Simulation summary

* KTlSn2Cl6 [No. 15]: r2SCAN+rVV10 number of electrons in occupied 3p states per K atom 6.0, DOS-weighted average of E − E_VBM over occupied K 3p states -12.22 eV, number of electrons in occupied 6s states per Tl atom 2.0, DOS-weighted average of E − E_VBM over occupied Tl 6s states -3.29 eV, number of electrons in occupied 6p states per Tl atom 0.8, number of electrons in occupied 5s states per Sn atom 1.9
* K2Hg7 [No. 164]: r2SCAN number of electrons in occupied 3p states per K atom 6.0, occupied K 3p band centre relative to EF -15.38 eV, number of electrons in occupied 5d states per Hg atom 10, occupied Hg 5d band centre relative to EF -7.43 eV
* LaIr2SnAs [No. 129]: r2SCAN number of electrons in occupied 4p states per As atom 3.4, occupied As 4p band centre relative to EF -4.41 eV
* Cs2TeAt6 [No. 225]: r2SCAN+rVV10 number of electrons in occupied 6p states per At atom 5.3, DOS-weighted average of E − E_VBM over occupied At 6p states -1.35 eV
* 6H-A Ba3NiSb2O9: r2SCAN+U number of electrons in occupied 5p states per Ba atom 5.9, DOS-weighted average of E − E_VBM over occupied Ba 5p states -10.45 eV, number of electrons in occupied 3d states per Ni atom 8.2, DOS-weighted average of E − E_VBM over occupied Ni 3d states -2.29 eV, number of electrons in occupied 5s states per Sb atom 0.7, DOS-weighted average of E − E_VBM over occupied Sb 5s states -7.59 eV
* BaPtGaAl2 [No. 107]: r2SCAN number of electrons in occupied 4p states per Ga atom 2.6, occupied Ga 4p band centre relative to EF -2.30 eV, number of electrons in occupied 3p states per Al atom 2.2, occupied Al 3p band centre relative to EF -3.24 eV
* Li2SrCaBr6 [No. 146]: r2SCAN+rVV10 number of electrons in occupied 4p states per Br atom 5.8, DOS-weighted average of E − E_VBM over occupied Br 4p states -1.15 eV
* pyrochlore Lu2Rh2O7: r2SCAN number of electrons in occupied 2p states per O atom 4.9, occupied O 2p band centre relative to EF -3.72 eV
* SrCu2Al [No. 194]: r2SCAN number of electrons in occupied 3d states per Cu atom 9.8, occupied Cu 3d band centre relative to EF -3.27 eV, number of electrons in occupied 3p states per Al atom 3.1, occupied Al 3p band centre relative to EF -2.40 eV
* Li4Hg [No. 87]: r2SCAN number of electrons in occupied 5d states per Hg atom 10, occupied Hg 5d band centre relative to EF -7.50 eV
* C9H13Cl2N3O [No. 2]: r2SCAN+rVV10 number of electrons in occupied 2p states per N atom 3.5, DOS-weighted average of E − E_VBM over occupied N 2p states -7.15 eV, number of electrons in occupied 3p states per Cl atom 5.7, DOS-weighted average of E − E_VBM over occupied Cl 3p states -1.25 eV
* Y2Pd2Ag3 [No. 12]: r2SCAN number of electrons in occupied 4d states per Y atom 2.0, occupied Y 4d band centre relative to EF -2.44 eV, number of electrons in occupied 4d states per Pd atom 9.3, occupied Pd 4d band centre relative to EF -3.28 eV, number of electrons in occupied 4d states per Ag atom 9.8, occupied Ag 4d band centre relative to EF -5.04 eV
* CoNiB [No. 69]: r2SCAN number of electrons in occupied 3d states per Co atom 7.7, occupied Co 3d band centre relative to EF -2.67 eV, number of electrons in occupied 3d states per Ni atom 8.8, occupied Ni 3d band centre relative to EF -2.40 eV, number of electrons in occupied 2p states per B atom 2.8, occupied B 2p band centre relative to EF -5.35 eV
* FePd6Bi [P4/mmm]: r2SCAN number of electrons in occupied 3d states per Fe atom 6.3, occupied Fe 3d band centre relative to EF -4.30 eV, number of electrons in occupied 4d states per Pd atom 9.3, occupied Pd 4d band centre relative to EF -2.80 eV, number of electrons in occupied 6s states per Bi atom 1.7, occupied Bi 6s band centre relative to EF -11.30 eV
* FeAs2O6 [C2/m]: r2SCAN+U number of electrons in occupied 3d states per Fe atom 6.1, DOS-weighted average of E − E_VBM over occupied Fe 3d states -3.34 eV, number of electrons in occupied 4s states per As atom 0.7, DOS-weighted average of E − E_VBM over occupied As 4s states -11.32 eV, number of electrons in occupied 4p states per As atom 1.2, DOS-weighted average of E − E_VBM over occupied As 4p states -7.22 eV
* C14H26N4 [P-1]: r2SCAN+rVV10 number of electrons in occupied 2p states per C atom 2.9, DOS-weighted average of E − E_VBM over occupied C 2p states -6.15 eV, number of electrons in occupied 1s states per H atom 0.7, DOS-weighted average of E − E_VBM over occupied H 1s states -6.21 eV, number of electrons in occupied 2p states per N atom 3.1, DOS-weighted average of E − E_VBM over occupied N 2p states -5.13 eV
* RbAl(SO4)2 [C2/m]: r2SCAN number of electrons in occupied 4p states per Rb atom 6.0, DOS-weighted average of E − E_VBM over occupied Rb 4p states -7.92 eV, number of electrons in occupied 3p states per Al atom 0.8, DOS-weighted average of E − E_VBM over occupied Al 3p states -7.06 eV, number of electrons in occupied 3p states per S atom 1.2, DOS-weighted average of E − E_VBM over occupied S 3p states -6.42 eV
* TlMnRuO6 [No. 149]: r2SCAN number of electrons in occupied 4d states per Ru atom 5.5, DOS-weighted average of E − E_VBM over occupied Ru 4d states -4.13 eV, number of electrons in occupied 2p states per O atom 4.8, DOS-weighted average of E − E_VBM over occupied O 2p states -3.27 eV
* C10H6Te2 [No. 2]: r2SCAN+rVV10 number of electrons in occupied 2p states per C atom 3.1, DOS-weighted average of E − E_VBM over occupied C 2p states -5.73 eV, number of electrons in occupied 1s states per H atom 0.7, DOS-weighted average of E − E_VBM over occupied H 1s states -6.87 eV, number of electrons in occupied 5s states per Te atom 1.7, DOS-weighted average of E − E_VBM over occupied Te 5s states -10.51 eV
* α-Ga4GeO8: r2SCAN number of electrons in occupied 4s states per Ga atom 0.5, DOS-weighted average of E − E_VBM over occupied Ga 4s states -5.81 eV, number of electrons in occupied 4p states per Ga atom 0.7, DOS-weighted average of E − E_VBM over occupied Ga 4p states -3.59 eV, number of electrons in occupied 4s states per Ge atom 0.6, DOS-weighted average of E − E_VBM over occupied Ge 4s states -7.62 eV
* Au7InGe2 [I4/mmm]: r2SCAN number of electrons in occupied 4s states per Ge atom 1.6, occupied Ge 4s band centre relative to EF -8.99 eV, number of electrons in occupied 4p states per Ge atom 3.1, occupied Ge 4p band centre relative to EF -4.28 eV
* SrPdAu2Ge [No. 44]: r2SCAN number of electrons in occupied 4p states per Ge atom 3.2, occupied Ge 4p band centre relative to EF -3.42 eV
* Na2U2PuSe6 [No. 12]: r2SCAN+rVV10 number of electrons in occupied 6d states per U atom 2.2, number of electrons in occupied 5f states per U atom 3.0, DOS-weighted average of E − E_VBM over occupied U 5f states -0.72 eV, number of electrons in occupied 6d states per Pu atom 2.0, number of electrons in occupied 5f states per Pu atom 5.3, DOS-weighted average of E − E_VBM over occupied Pu 5f states -1.19 eV
* AgCuSn2Se4 [No. 42]: r2SCAN+rVV10 number of electrons in occupied 4d states per Ag atom 9.9, occupied Ag 4d band centre relative to EF -3.82 eV, number of electrons in occupied 3d states per Cu atom 9.8, occupied Cu 3d band centre relative to EF -1.97 eV, number of electrons in occupied 5s states per Sn atom 1.6, occupied Sn 5s band centre relative to EF -7.05 eV
* Ag2AuGe [No. 216]: r2SCAN number of electrons in occupied 4p states per Ge atom 3.1, occupied Ge 4p band centre relative to EF -3.71 eV
* Ca2MnWN4 [No. 31]: r2SCAN number of electrons in occupied 3d states per Mn atom 5.2, DOS-weighted average of E − E_VBM over occupied Mn 3d states -2.10 eV, number of electrons in occupied 5d states per W atom 3.6, DOS-weighted average of E − E_VBM over occupied W 5d states -4.11 eV, number of electrons in occupied 2p states per N atom 4.4, DOS-weighted average of E − E_VBM over occupied N 2p states -2.88 eV
* SrPuO2(SeO3)2 [No. 2]: r2SCAN+U number of electrons in occupied 2p states per O atom 4.7, DOS-weighted average of E − E_VBM over occupied O 2p states -2.53 eV
* TlBaIO6 [P-31c]: r2SCAN number of electrons in occupied 5p states per I atom 1.5, DOS-weighted average of E − E_VBM over occupied I 5p states -5.62 eV, number of electrons in occupied 2p states per O atom 5.0, DOS-weighted average of E − E_VBM over occupied O 2p states -2.15 eV
* TmAgGe [P-62m]: r2SCAN number of electrons in occupied 4p states per Ge atom 3.4, occupied Ge 4p band centre relative to EF -2.83 eV
* VNi7As2 [No. 139]: r2SCAN number of electrons in occupied 3d states per V atom 3.9, occupied V 3d band centre relative to EF -2.82 eV, number of electrons in occupied 3d states per Ni atom 8.8, occupied Ni 3d band centre relative to EF -2.50 eV, number of electrons in occupied 4s states per As atom 1.6, occupied As 4s band centre relative to EF -12.81 eV
* Ra3Bi2MgO9 [No. 164]: r2SCAN number of electrons in occupied 6s states per Bi atom 1.0, occupied Bi 6s band centre relative to EF -8.61 eV, number of electrons in occupied 6p states per Bi atom 1.1, occupied Bi 6p band centre relative to EF -3.76 eV, number of electrons in occupied 2p states per O atom 5.2, occupied O 2p band centre relative to EF -1.47 eV
* EuPb2Bi [No. 123]: r2SCAN+rVV10 number of electrons in occupied 5d states per Eu atom 1.8, number of electrons in occupied 4f states per Eu atom 6.8, occupied Eu 4f band centre relative to EF -0.59 eV, number of electrons in occupied 6s states per Pb atom 1.7, occupied Pb 6s band centre relative to EF -8.47 eV, number of electrons in occupied 6p states per Pb atom 2.3